{"compound": "Au1 La2 Li1 O2 Te2", "space_group": "P-4m2, #115", "method": "MACE-MPA-0+D3(BJ) (machine-learned potential)", "volume per atom [Å^3/atom]": 20.9}